First-principles data

compound, system, theory, remark, Bader charge on Ta at the site of attack [e], AIM charge on the departing oxygen atom [e], Bader charge on the F atom of the molecule [e], Bader charge of the transferred hydrogen [e]
Ta2O5 glass, "reaction Ta-O + HF → Ta-F + H-O of one molecule with one Ta-O bond, at the top of the reaction barrier for one typical 2.07 Å bond, first shell of the attacked Ta: 6 O, of the leaving O: 3 Ta at 106° and 106° to the bond", r²SCAN+rVV10, a learned potential made the glass; other bonds change too; the attacked bond doesn't fully break; a higher saddle may lie on the way, 2.98, -1.27, -0.76, 0.63